First-principles data

[r²SCAN+D3(BJ)] ScBN2 (P21/m): average Sc-site bond length (7 nearest neighbors) = 2.386 angstrom
[r²SCAN+D3(BJ)] Sc6SiC2I6 (C2/m): average Sc-site bond length (7 nearest neighbors) = 2.788 angstrom